Calculations on C1 O1 S1 (R3m, No. 160) with LDA yield a lowest optical phonon at the zone centre (negative if imaginary) of 117.4 cm⁻¹.
Calculations on K2InBiCl6 (R3) with MACE-MPA-0 (machine-learned potential) yield a bulk modulus of 16 GPa.
Calculations on Ru3Co2Ag5 (R-3m) with MACE-MPA-0 (machine-learned potential) yield an elastic constant C11 of 226.1 GPa, an elastic constant C12 of 123.1 GPa, an elastic constant C13 of 51.25 GPa, an elastic constant C33 of 192.5 GPa and an elastic constant C44 of 26.92 GPa.
With PBE0, we obtain for HfNb2WO10 (P4) (at 10 GPa) an onset of strong absorption (10 per μm) of 5.753 eV, a reflectance at 589 nm of 13.47 %, a refractive index at 589 nm of 2.159, an extinction coefficient at 589 nm of 0.000, a refractive index at 193 nm of 2.987 and an extinction coefficient at 193 nm of 0.804.
With r2SCAN, we obtain for TaMoN2 (Pmm2) (Pmm2 order with 17% unlike pairs) a lattice constant a of 2.864 Å, a lattice constant b of 2.897 Å, a lattice constant c of 15.08 Å, a density of 12.14 g/cm³ and a mean distance to the nearest neighbour of 2.191 Å.
With HSE06, we obtain for Al5 As1 In2 P6 (R3m, No. 160) (+1.5% equibiaxial strain in (11-20)) a calculated smallest direct gap of 2.498 eV, an energy relative to the unstrained cell of 5.162 meV/atom and a mean in-plane stress, positive in tension of 2.478 GPa.
Calculations on stannite CuMn₂InSe₄ (uniaxially strained by +1% along [110]) with r2SCAN yield a calculated smallest direct gap of 1.163 eV.
Calculations on Pt1 Si1 Ta1 (Pnma, No. 62) with MS-B86bl yield a volume of 15.0 Å³ per atom.
Calculations on Co1 Ni4 Si3 Y2 (P-4m2, No. 115) (+2% [100] uniaxial strain, lateral dimensions fixed) with PBEsol yield a reflectance at 589 nm of 54.68 %, a refractive index at 589 nm of 2.355, an extinction coefficient at 589 nm of 3.087, a refractive index at 193 nm of 1.868 and an extinction coefficient at 193 nm of 1.998.
Calculations on CaWS4 (I41/a) with r2SCAN yield a median energy of the optical transitions of 4.088 eV.
Calculations on Ga1 Mn4 Nb4 Ni4 Tl3 (P-43m, No. 215) (keeping the Nb₄Mn₄Ni₄Al₃Ga lattice) with r2SCAN yield a calculated band gap of 0.00 eV.
Calculations on O1 Ti6 (P-31m, No. 162) with PBEsol+DMFT yield a largest lasting moment of a d shell in the paramagnet of 0.131 μB, a largest instantaneous moment of a d shell of 1.650 μB and a mass enhancement of the quasiparticles of 1.249.
Calculations on Ba1 Hf1 O8 Sb2 (C2/m, No. 12) (+1.5% equibiaxial strain in (001)) with HSE06 (remark: doubtful) yield a hole mass (harmonic mean over directions) of 4.274 m_e.
With rev-vdW-DF2, we obtain for O2 S1 (Aea2, No. 41) (at a pressure of 0.5 GPa) a hole mass (harmonic mean over directions) of 1.848 m_e.
Calculations on Cl1 Ni1 O3 Sr2 (P4/nmm, No. 129) with PBEsol yield a calculated band gap of 0.00 eV.
Calculations on Al1 Ga7 Se6 Te2 (P3m1, No. 156) (uniaxially strained by +2% along [1-100]) with PBEsol yield a hole mass (harmonic mean over directions) of 0.208 m_e.
With PET-OMat-S+D3(BJ) (machine-learned potential), we obtain for O1 S3 Sc2 Sr1 (Cmc2₁, No. 36) (+2.25% equibiaxial strain in (001)) an energy relative to the unstrained cell of 7.451 meV/atom and a mean in-plane stress, positive in tension of 2.698 GPa.
With BEEF-vdW, we obtain for Co3 Si1 (P6₃/mmc, No. 194) a calculated band gap of 0.00 eV. In experiments on Co3 Si1 (phase not stated), the band gap is 0 eV (metallic, no gap).
With LDA, we obtain for Co4 Pd1 Pt3 (P4mm, No. 99) a lowest optical phonon at the zone centre (negative if imaginary) of 62.51 cm⁻¹.
Calculations on KLaSn2O6 (P4/mmm) with MACE-MPA-0 (machine-learned potential) yield a shear modulus (Hill average) of 81.99 GPa, a Young's modulus (Hill average) of 207.5 GPa, an elastic constant C11 of 268.7 GPa, an elastic constant C12 of 74.10 GPa, an elastic constant C13 of 90.98 GPa and an elastic constant C33 of 279.8 GPa.
Calculations on Co6 Ge1 Ni1 (P-6m2, No. 187) (+1.5% biaxial strain parallel to (0001), zero out-of-plane strain) with SevenNet-l3i5 (machine-learned potential) yield an energy relative to the unstrained cell of 6.524 meV/atom and a mean in-plane stress, positive in tension of 6.095 GPa.
Calculations on Ge1 La2 Ni4 Sb3 (P-4m2, No. 115) with SevenNet-0 (machine-learned potential) yield a lowest optical phonon at the zone centre (negative if imaginary) of -30.82 cm⁻¹.
Calculations on Al1 Nb1 O6 Pb2 (Fm-3m, No. 225) (+2.4% [110] uniaxial strain, lateral dimensions fixed) with r2SCAN yield an electron effective mass of 0.65 electron masses.
With r2SCAN, we obtain for Ag1 Au1 Li1 Ta1 Te4 (P222, No. 16) a density of 6.295 g/cm³, a mean distance to the nearest neighbour of 2.703 Å, a lattice constant a of 6.145 Å, a lattice constant b of 6.399 Å, a lattice constant c of 6.728 Å and a mean distance from the Au site to its 4 nearest neighbours of 2.732 Å.